Calculated properties

compound	symmetry	theory	calculated band gap [eV]	measured
In3GaN4	Cm	DFT-HSE06	1.1	-
MgAu2SnS4	P2	DFT-HSE06	2.2	-
Cu2CdGeSe3S	Cm	DFT-HSE06	1.1	-
Cu2Te3	C2/m	optB86b-vdW	0.0	-
tribarium phosphate	R-3m	DFT-HSE06	7.0	-
Zn2Si2As3P	C2	G0W0 with spin-orbit coupling	1.9	-
arsenic(II) sulfide	C2/c	DD-r2SCANH with spin-orbit coupling	2.9	As4S4 (α-realgar, P21/c): band gap 2.4 eV
ZrGeO3	R-3	HSE06+D3	2.9	-
CaY2BeO5	Pna21	DFT-HSE06	5.8	-
Cd5Se4S	P3m1	GW (G0W0 from HSE06)	2.1	-
GeI2Br2	C2/c	DFT-HSE06	3.1	-
B3 aluminium phosphide	-	GW (G0W0 from HSE06)	2.9	band gap 2.5 eV (300 K)
Ba2NF	R-3m	r2SCANh	1.8	-
FeTiTe	F-43m	DFT-HSE06	2.0	-
CaGe4O9	C2	DFT-HSE06	5.2	-
Pt2CuSn	I4/mmm	DFT-r2SCAN	0.0	-